Computed values

C$_9$H$_{10}$CuN$_6$O (space group P$\bar{1}$, no. 2); r²SCAN+rVV10 shifted to the HSE06 gap; zero-frequency electronic refractive index: 1.90; electronic part of the relative permittivity (ε$_{el}$): 3.60; real part of the complex refractive index at 589 nm: 1.99; long-wavelength birefringence: 0.637; optical anisotropy Δn (589 nm): 0.764; reciprocal dispersive power: 11
Cs$_2$Er$_2$NpSe$_6$ (space group C2/m, no. 12); r²SCAN+rVV10 shifted to the HSE06 gap; zero-frequency electronic refractive index: 2.22; electronic part of the relative permittivity (ε$_{el}$): 4.93; real part of the complex refractive index at 589 nm: 2.36; long-wavelength birefringence: 0.154; optical anisotropy Δn (589 nm): 0.224; optical absorption edge at 1 μm⁻¹ (direct transitions only): 2.74 eV
Fe$_2$O$_7$Si$_2$ (space group P2$_1$/c, no. 14); r²SCAN+U shifted to the HSE06 gap; zero-frequency electronic refractive index: 1.66; electronic part of the relative permittivity (ε$_{el}$): 2.77; real part of the complex refractive index at 589 nm: 1.70; long-wavelength birefringence: 0.032; optical anisotropy Δn (589 nm): 0.039; reciprocal dispersive power: 24
Cl$_6$MgNaPb (space group P$\bar{3}$1c, no. 163); r²SCAN+rVV10 shifted to the HSE06 gap; zero-frequency electronic refractive index: 1.95; electronic part of the relative permittivity (ε$_{el}$): 3.81; real part of the complex refractive index at 589 nm: 2.33; long-wavelength birefringence: 0.097; optical anisotropy Δn (589 nm): 0.236; optical absorption edge at 1 μm⁻¹ (direct transitions only): 2.08 eV
Cs$_2$F$_5$HfORb (space group I4mm, no. 107); r²SCAN shifted to the HSE06 gap; zero-frequency electronic refractive index: 1.55; electronic part of the relative permittivity (ε$_{el}$): 2.39; real part of the complex refractive index at 589 nm: 1.56; long-wavelength birefringence: 0.054; optical anisotropy Δn (589 nm): 0.058; reciprocal dispersive power: 67
SnSrTe$_2$ (space group R$\bar{3}$m, no. 166); r²SCAN+rVV10 shifted to the HSE06 gap; zero-frequency electronic refractive index: 3.21; electronic part of the relative permittivity (ε$_{el}$): 10.3; real part of the complex refractive index at 589 nm: 4.12; long-wavelength birefringence: 0.130; optical anisotropy Δn (589 nm): 0.522; optical absorption edge at 1 μm⁻¹ (direct transitions only): 1.95 eV
AsLi$_2$ScSe$_4$ (space group P2/m, no. 10); r²SCAN shifted to the HSE06 gap; zero-frequency electronic refractive index: 3.23; electronic part of the relative permittivity (ε$_{el}$): 10.4; real part of the complex refractive index at 589 nm: 3.97; long-wavelength birefringence: 0.368; optical anisotropy Δn (589 nm): 0.915; optical absorption edge at 1 μm⁻¹ (direct transitions only): 2.21 eV
horváthite-(Y) (CF$_2$NaO$_3$Y); r²SCAN shifted to the HSE06 gap; zero-frequency electronic refractive index: 1.56; electronic part of the relative permittivity (ε$_{el}$): 2.42; real part of the complex refractive index at 589 nm: 1.57; long-wavelength birefringence: 0.145; optical anisotropy Δn (589 nm): 0.154; reciprocal dispersive power: 69 [experiment: refractive index 1.543 (at 589 nm, middle principal value)]
Br$_6$CrCs$_2$Na (space group P$\bar{3}$m1, no. 164); r²SCAN+U+rVV10 shifted to the HSE06 gap; zero-frequency electronic refractive index: 1.84; electronic part of the relative permittivity (ε$_{el}$): 3.40; real part of the complex refractive index at 589 nm: 1.91; long-wavelength birefringence: 0.020; optical anisotropy Δn (589 nm): 0.029; reciprocal dispersive power: 16
CCrK$_2$O$_7$P (space group P2$_1$/m, no. 11); r²SCAN+U shifted to the HSE06 gap; zero-frequency electronic refractive index: 1.60; electronic part of the relative permittivity (ε$_{el}$): 2.58; real part of the complex refractive index at 589 nm: 1.62; long-wavelength birefringence: 0.097; optical anisotropy Δn (589 nm): 0.103; reciprocal dispersive power: 46
Co$_2$O$_6$PaRb$_2$ (space group Cm, no. 8); r²SCAN+U shifted to the HSE06 gap; zero-frequency electronic refractive index: 1.95; electronic part of the relative permittivity (ε$_{el}$): 3.81; real part of the complex refractive index at 589 nm: 2.04; long-wavelength birefringence: 0.162; optical anisotropy Δn (589 nm): 0.206; optical absorption edge at 1 μm⁻¹ (direct transitions only): 2.86 eV
CsI$_6$MgY (space group P312, no. 149); r²SCAN shifted to the HSE06 gap with spin–orbit coupling; zero-frequency electronic refractive index: 1.87; electronic part of the relative permittivity (ε$_{el}$): 3.50; real part of the complex refractive index at 589 nm: 1.93; long-wavelength birefringence: 0.026; optical anisotropy Δn (589 nm): 0.035; reciprocal dispersive power: 19